Simulation summary

According to DFT-HSE06, Bi_Mo point defect in suspended monolayer 2H-MoTe₂ (remark: such sites, shapes and spins missed their lab check) has a nearest-neighbor distance of the Bi atom (to Te) in the -2 charge state of 2.95 Å and a Bader charge of the Bi atom in charge state -2 of 0.79 e.